Computed values

Q: What does PBEsol+DMFT give for Mn<sub>2</sub>IrCo<sub>2</sub>NiGa<sub>2</sub> in P-4m2?
A: The theoretical band gap is 0.0 eV.

Q: What does SCAN+rVV10 give for the (11-20) surface of HfTa2MoC3 in R3m (7.8 Å film)?
A: The theoretical band gap is 0.0 eV.